First-principles data

According to r²SCAN+rVV10, non-crystalline In2O3-ZnO (molar ratio 75.4:24.6) (remark: a learned potential made the glass) has a harmonic heat capacity (500 K) of 0.425 J/(g K) and a harmonic heat capacity (600 K) of 0.436 J/(g K).
At the r²SCAN+rVV10 level, non-crystalline B45C10N45 (at.%, 1.925 g/cm3) (remark: a learned potential made the glass) shows a harmonic heat capacity (100 K) of 0.207 J/(g K), a harmonic heat capacity (150 K) of 0.370 J/(g K), a harmonic heat capacity (200 K) of 0.542 J/(g K), a harmonic heat capacity (250 K) of 0.709 J/(g K), a harmonic heat capacity (300 K) of 0.864 J/(g K) and a harmonic heat capacity (400 K) of 1.13 J/(g K).